{"formula": "monoclinic HfO2(001) on amorphous SiO2", "case": "O vacancy (charge +2; 0.7 Å into the monoclinic HfO2 from the interface; nearest its centre are O at 2.1 Å, Hf at 2.1 Å and Hf at 2.2 Å) in a stack", "xc": "PBEsol on HSE06 geometries", "remark": "atoms' shifts narrowly missed their lab check; one small model of the interface", "initial-state ΔBE(O 1s) due to the defect (single atom, 2nd highest ΔBE of 3 site types 2.6 Å from defect center) [eV]": 0.83, "defect-induced initial-state O 1s binding-energy shift for one atom 2.6 Å from the defect center (highest value among 3 site types at that distance) [eV]": 0.97, "defect-induced initial-state O 1s CLS of a single atom at 2.9 Å from the centre of the defect [eV]": 0.61, "initial-state Si 2p BE shift due to the defect for the atom with the lower of 2 distinct values 2.9 Å from its center [eV]": 0.59, "defect-induced initial-state Si 2p binding-energy shift for one atom 2.9 Å from the defect center (higher-valued of 2 site types at that distance) [eV]": 0.90, "defect-induced initial-state O 1s CLS of a single atom at 3.0 Å from the centre of the defect [eV]": 0.50}
{"formula": "cubic BN", "case": "B_N defect, +1 charge state, S = 1/2, symmetry close to Cs", "xc": "DD-PBE0 on HSE06 geometries", "remark": "the ground state is unsure", "total spin population on the B atoms [electrons]": 0.73, "total spin population on the N atoms [electrons]": 0.27}
{"formula": "Nb(110) slab, initially bare, with I surface coverage of 1.1 atoms per square nanometre", "case": "0.92 nm² slab cell", "xc": "r²SCAN+rVV10", "remark": "this method missed its lab check on level shifts", "work function Φ [eV]": 4.42, "ΔWF vs. unmodified surface [eV]": -0.27}
{"formula": "O2Si", "sg": "P41212, No. 92", "case": "α-cristobalite type, uniaxial-stress tension in the [001] direction, remaining stresses relaxed", "xc": "DFT (r2SCAN)", "remark": "past the first instability in r2SCAN", "transverse strain perpendicular to the loading direction and to [100] at 45% tensile strain [%]": -6.2, "transverse strain perpendicular to the loading direction and to [100] at 47.5% tensile strain [%]": -6.5, "transverse strain perpendicular to the loading direction and to [100] at 50% tensile strain [%]": -6.8, "transverse strain perpendicular to the loading direction and to [100] at 51.2% tensile strain [%]": -6.9}
{"formula": "t-Hf0.5Zr0.5O2:Ca (P42/nmc) with 6.25% Ca on the cation sublattice and 3.12% charge-compensating V_O on the O sublattice", "case": "lattice-matched to the polar phase's (001) plane under 0% biaxial strain, own minimum-energy orientation, cation disorder from a single Hf15Zr15Ca2O62 SQS", "xc": "DFT (PBEsol)", "remark": "the same calculation in r2SCAN+rVV10 missed its lab check; the tetragonal cell is distorted, and is tetragonal only on average", "relative energy with respect to the ferroelectric Pca2_1 film [meV per formula unit]": -4.6}
{"formula": "AsGa", "case": "Ti_Ga defect, -1 charge state with 2 unpaired e⁻, excluding scattering by free carriers", "xc": "HSE06 (partly with r²SCAN force constants) + T-matrix and Boltzmann transport", "remark": "the same calculation in r2SCAN missed its lab check on dopants that give free carriers; the defect's scattering is probably a little low; leaves out scattering by the defect's spin or reorientation; from a small supercell, whose images affect the defect strongly", "lattice heat conductivity for 1 × 10¹⁷ defects per cubic centimetre at room temperature [W/(m·K)]": 46.2, "phonon thermal conductivity at room temperature and a defect density of 1 × 10¹⁸ cm⁻³ [W/(m·K)]": 45.8, "phonon thermal conductivity at room temperature and a defect density of 1 × 10¹⁹ cm⁻³ [W/(m·K)]": 43.2, "kph (300 K, defect conc. 1e20 cm⁻³) [W/(m·K)]": 30.9, "lattice part of the thermal conductivity at room temperature with 1 × 10²¹ defects per cm³ [W/(m·K)]": 13.9}
{"formula": "amorphous indium gallium zinc oxide with an atomic ratio of In:Ga:Zn = 3:1:2", "case": "O atom (bonded to 3 In and 1 Zn; 3.67 Å from the defect) at an O vacancy with one H 3.3 Å away (charge -1; as H on metal; the missing O was bonded to 3 In and 1 Zn; the metals nearest to the vacant site are In at 1.7 Å, In at 2.1 Å, In at 2.5 Å, In at 2.7 Å and Zn at 3.7 Å)", "xc": "DFT (r2SCAN)", "remark": "such values missed their lab check; a learned potential made the glass; it may ionize in a larger cell; metals trap two of the electrons, and in HSE06 such forms are almost never as stable as charge +1", "C_Q (e²qQ/h) of ¹⁷O [MHz]": -2.71, "EFG asymmetry parameter η": 0.76}
{"formula": "θ-TaN(0001), with a full layer of NH in the places of the next N", "case": "C atom (in C6H18HfN3; bonded to 3 H and N; one of 6 alike) of the adsorbed product of the step N-H* + Hf(NMe2)4 → N-Hf(NMe2)3* + HNMe2, coverage = 1.12/nm2", "xc": "r²SCAN on r²SCAN+rVV10 geometries", "remark": "an idealized termination; the program warned about the relaxation's electronic state; the product may have lower forms", "ground-state Bader charge of C [e]": 0.38, "initial-state ΔBE(C 1s) range across like atoms (max − min) [eV]": 0.47}
{"formula": "fluorine incorporated in place of oxygen in an amorphous In-Zn-O network (In-to-Zn ratio of 1 to 5)", "case": "EF at the conduction band edge, referenced to half the total energies of F2 and O2", "xc": "DD-PBE0", "remark": "a learned potential made the glass; not checked against measurements", "σ(E_f) over sites, q = +1 [eV]": 0.43}
{"formula": "V_O+F near the interface of the HfO2/SiO2/Si(001) stack", "case": "d = 0.1 Å from interface 1 (upper Si(001)/a-SiO2 interface) into amorphous SiO2", "xc": "HISS", "remark": "one site in one model; shallow levels aren't counted", "thermodynamically stable charge state with the Fermi level at the Si valence band maximum [e]": 1, "q at EF = E_CBM of Si [e]": -1}
{"formula": "hydroxylated (0001) slab of hexagonal La2O3 (OH coverage: 10.0 nm⁻²)", "case": "surface O atom (bonded to 3 La, and to Zr of the adsorbate; 0.1 Å below the adsorbate-free surface's top heavy atom) beside the adsorbed product of the step O-H* + O-Zr(C5H5)(NMe2)2* → (O)2Zr(C5H5)(NMe2)* + HNMe2 (earlier: ZrCp(NMe2)3 binds at O-H and loses NMe2 as HNMe2), coverage = 0.83/nm2", "xc": "r²SCAN on r²SCAN+rVV10 geometries", "remark": "one of several forms of this termination; the surface is metastable, as it has a lower form; the product may have lower forms; a little less sure, as it converged slowly", "Bader charge of O with the core hole (hole charge included) [e]": -0.80}
{"formula": "SrTiO3 in the cubic Pm-3m structure with 3.7% of the Ti atoms replaced by W (6.2×10²⁰ cm⁻³)", "case": "neutral dopants arranged periodically, fixed undoped r2SCAN cell, without spin-orbit interaction", "xc": "DFT (r2SCAN)", "remark": "the same calculation in HSE06 missed its lab check", "computed bandgap shift upon doping, measured between the host-like band edges [eV]": 0.026}